Simulation summary

Task: estimate the PBEsol result for Au2ScMg in No. 225.
Answer: enthalpy of formation -0.76 eV per atom

Q: What does LDA give for D019 Ir3W in No. 194 (remark: doubtful: it includes the strain energy of another functional's geometry)?
A: The enthalpy of formation is -0.37 eV per atom.

Q: What does r2SCAN give for ScLu3S4F4 in No. 107?
A: The enthalpy of formation is -3.18 eV per atom.

Task: estimate the LDA result for cubic perovskite BaSiO3 in Pm-3m.
Answer: enthalpy of formation -3.04 eV per atom
Measurements on BaSiO3 (orthorhombic, P212121) find a formation enthalpy of -1608 kJ/mol.

Task: estimate the LDA result for TlAsTe2 in No. 160.
Answer: enthalpy of formation -0.11 eV per atom

Task: estimate the r2SCAN+D3(BJ) result for BiAuRbCs in No. 40 (remark: doubtful: it includes the strain energy of another functional's geometry).
Answer: enthalpy of formation -0.52 eV per atom

Q: What does MACE-MPA-0 (machine-learned potential) give for Li2Al2SeS3 in C2?
A: The enthalpy of formation is -1.24 eV per atom.

Q: What does r2SCAN give for AlGa2AsSeS2 in No. 8?
A: The enthalpy of formation is -0.78 eV per atom.